First-principles data

We ran r2SCAN meta-GGA on the (100) surface of LuNi2B2C (I4/mmm) (5.1 Å film) and found that its workfunction is 4.27 eV.
We ran r2SCAN+rVV10 on SnSb2Te4 (R-3m) and found that its a-axis length is 4.337 Å, its c-axis lattice parameter is 42.20 Å, its ρ_calc is 6.324 g cm⁻³, its avg. NN distance r_NN is 3.059 Å and its average spacing between neighboring layers is 14.07 Å. Experiment gives SnSb2Te4 (R-3m) a = 4.298, c = 41.57 Å (trigonal) and a density of 6.493 g/cm³ (trigonal, calculated from lattice parameters).
We ran PBE+D3(BJ) on Sb2Te3 (Pnma) and found that its heat of formation is -0.08 eV per atom. Experiment gives Sb2Te3 (R-3m) a formation enthalpy of -14 kcal/mol (reduced to 298 K from high-temperature data, EMF).
We ran SevenNet-l3i5 (machine-learned potential) on oxygen replacing phosphorus (O(P)) (next to 1 Ga and 3 In) in InGaPAs (R3m) (1 in 8) and found that its ΔE_sub is -1.18 eV.
We ran GGA-PBE on WVS4 (P-6m2) and found that its electronic DOS in a window of about ±0.4 eV centered on the Fermi energy is 0.260 states/eV per atom, its spin polarization P close to the Fermi level is -23.61 % and its largest single-site spin moment (m_max) is 0.970 μB.
We ran DFT-LDA on germanium replacing silicon (Ge(Si)) in ThCr2Si2-type YIr2Si2 (1 in 10) and found that its electronic DOS in a window of about ±0.4 eV centered on the Fermi energy is 0.324 states/eV per atom.
When a neutral selenium antisite on the tin site (Se(Sn)) in a sheet of ZrSnSe4 (36-atom cell) is calculated with HSE06 hybrid DFT, the calculated largest spacing between adjacent energy levels near the Fermi level is 0.432 eV.
When HfZrSiGeO8 (I-4m2) is calculated with SevenNet-l3i5 (machine-learned potential), the G_VRH is 88.23 GPa, the VRH Young's modulus is 231.6 GPa, the single-crystal elastic constant C11 is 365.0 GPa, the single-crystal elastic constant C12 is 74.90 GPa, the single-crystal elastic constant C13 is 140.9 GPa and the single-crystal elastic constant C33 is 431.7 GPa.
When a neutral bismuth antisite on the antimony site (Bi(Sb)) (site 3 of 3) in BiSb3SeTe5 (Cm) (30-atom cell, from the pure elements) is calculated with r2SCAN+D4 (remark: doubtful: it includes the strain energy of another functional's geometry), the E_form is -0.35 eV.
We ran rev-vdW-DF2 on a sheet of Ge2SSe (Pmc21) (3 layers) (remark: doubtful) and found that its electron affinity χ is 3.69 eV.
We ran PBE+D3(BJ) on InAlS3 (Cm) and found that its calculated electronic band gap is 1.06 eV.
When silver replacing copper (Ag(Cu)) (site 3 of 3) in AuCuSn2 (P3m1) (1 in 9) is calculated with GGA-PBEsol, the ΔE_sub is 0.20 eV.
When YScN2 (P4/mmm) is calculated with PET-MAD-S 1.6 (machine-learned potential), the bulk modulus is 162 GPa.
We ran PET-OMat-S (machine-learned potential) on a neutral manganese monovacancy (V(Mn)) in CsMn2P2 (I4/mmm) (25-atom cell, from the pure elements) and found that its E_form is 1.57 eV.
We ran GGA-PBEsol on zirconium replacing scandium (Zr(Sc)) in ScTaB4 (Pmmm) (1 in 4) and found that its a-axis length is 3.092 Å, its b lattice parameter is 3.367 Å, its c-axis lattice parameter is 5.368 Å, its ⟨d⟩ from the doped site to its 12 NNs is 2.472 Å and its volume change per atom is 0.731 %.
When Sn3SiGe4 (P-43m) is calculated with GGA-PBEsol, the electronic DOS in a window of about ±0.4 eV centered on the Fermi energy is 0.077 states/eV per atom and the excess enthalpy over a mechanical mixture of F-43m SiGe and F-43m SnGe is 30.19 meV per atom.